When tetragonal barium strontium oxide BaSrO2(110) (space group No. 123) (8.2 Å thick film) is calculated with PET-OMAD-S (machine-learned potential), the γ_surf is 0.43 J m-2.
When monoclinic HfTiSSe3 (space group No. 12) is calculated with DFT-LDA, the DOS near EF (about ±0.4 eV) is 0.271 states/eV per atom.
We ran r²SCAN on As substituting for Se in Pb2SeTe (space group P-1) (1 in 8) and found that its average distance from the impurity site to the 6 nearest atoms is 3.017 Å.
We ran GGA-PBE on a neutral vacant P site (next to 3 Al and 1 Ga) in trigonal indium gallium aluminum phosphide InGaAlP3 (space group No. 156) (supercell size: 24 atoms, reference: pure elements) (remark: doubtful: it includes the strain energy of another functional's geometry) and found that its energy of formation is 3.65 eV.
In the lab, undoped BaSnS2 (monoclinic, P21/c) shows a band gap of 2.4 eV. When Sr substituting for Ba in BaSnS2 (space group P21/c) (1 in 8) is calculated with HSE06@PBE, the calculated max. energy gap near EF is 2.140 eV and the calculated E_gap (HOMO-LUMO) is 2.140 eV.
When a two-dimensional (2D) nanosheet of SiGeC2 is calculated with HSE, the electron affinity χ is 2.31 eV.
When a two-dimensional (2D) nanosheet of hexagonal indium gallium telluride InGaTe2 (space group No. 186) (2 layers thick) is calculated with PBE+D3(BJ) (remark: doubtful), the ionization potential is 4.89 eV.
We ran GGA-PBEsol on Hf replacing Ta in tetragonal Ti-Ta-Co compound TiTaCo6 (space group No. 123) (1 of 4 replaced) and found that its DOS near EF (about ±0.4 eV) is 1.184 states/eV per atom.